Simulation summary

HSE06 on r2SCAN geometries predicts that an In atom (with a share of the trapped electrons; neighbours O at 2.06 and 2.15 Å; H at 1.89 Å; nearest metal In at 2.76 Å; 1.55 Å from the defect) at an O vacancy holding one H (charge -1; as H on metal; the missing O was bonded to 2 In and 2 Zn; nearest metals In at 1.5 Å, In at 2.1 Å, Zn at 2.5 Å, Zn at 2.6 Å and Ga at 3.9 Å) in reduced-density amorphous InGaZnO4 (ρ = 5.24 g cm⁻³) (remark: such values missed their lab check, which had only other elements; a learned potential made the glass; metals trap two of the electrons, and in HSE06 such forms are almost never as stable as charge +1) has a ¹¹⁵In NMR quadrupolar coupling parameter C_Q of -327 MHz and a quadrupolar asymmetry parameter ηQ of 0.26.